First-principles data

At the r2SCAN+rVV10 level, an adatom of H on free-standing monolayer ZrNCl (β) shows a charge state with the lowest formation energy at midgap E<sub>F</sub> of 1 e.
According to HSE06, Te on Se's site beside a vacancy of Se in the same plane in free-standing monolayer 2H-WSe2 has a charge state with the lowest formation energy at midgap E<sub>F</sub> of 0.00 e, a maximum stable defect charge q<sub>max</sub> of 0.00 e and a minimum stable charge state of -1 e.
According to HSE06, Mo_W in freestanding 1L WS<sub>2</sub> (2H phase, biaxial strain ε = +4%) has a charge state with the lowest formation energy at midgap E<sub>F</sub> of 0.00 e and an only stable charge state of 0.00 e.
At the HSE06 level, carbon on the zirconium site (C<sub>Zr</sub>) in zircon (ZrSiO<sub>4</sub>) (each chemical potential set to the energy per atom of the pure element) (remark: a hybrid suits this metal reservoir poorly; not checked against measurements) shows a ground-state defect charge for E<sub>F</sub> − E<sub>V</sub> = E<sub>g</sub>/2 of 0.00 e, an E<sub>f</sub>(q = +4, E<sub>F</sub> = E<sub>VBM</sub>) of 10.32 eV, an E<sub>f</sub>(q = +3, E<sub>F</sub> = E<sub>VBM</sub>) of 10.69 eV, an E<sub>f</sub>(q = +2, E<sub>F</sub> = E<sub>VBM</sub>) of 11.40 eV, an E<sub>f</sub>(q = -1, E<sub>F</sub> = E<sub>VBM</sub>) of 17.60 eV and an E<sub>f</sub>(q = -2, E<sub>F</sub> = E<sub>VBM</sub>) of 22.32 eV.